Calculated properties

ordered TiSi₀.₅Ge₀.₅ (space group C2/m, #12), (0 1 0) surface plane, 3.6 Å thick by PBEsol → DOS within ~0.2 eV of E_F 1.139 states/eV per atom
Ir1 Sn2 (space group Fm-3m, #225) by PBEsol → DOS within ~0.2 eV of E_F 0.432 states/eV per atom, average band velocity magnitude at E_F 7.653 10⁵ m/s
Hf3 N6 Nb2 Ta1 (space group P3m1, #156), Zr dopant on a Hf site (site 1 of 3), 1 out of 12 by r2SCAN → energy of substitution 0.0 eV
ordered In₀.₇₅Ga₀.₂₅Se (space group P3m1, #156), neutral vacancy on the Ga sublattice, 32-atom cell, μ_i = μ_i(pure element) by PBE+D3(BJ) → E_f 2.1 eV
N2 Sc1 Y1 (space group P4/nmm, #129) by PBE → E_form -1.8 eV/atom
TaNbN (space group P4/nmm), (100) surface, 4.7 Å film by PBE → work function Φ 3.8 eV
Se2 Sn1 (space group I-42d, #122), (1 1 0) surface plane, 8.9 Å thick by PW91 (remark: doubtful: it includes the strain energy of another functional's geometry) → γ_surf 0.4 J m-2
Cd2ZnSeTe2 (space group Imm2), (010) surface, 4.4 Å film by r2SCAN → electron affinity χ 3.6 eV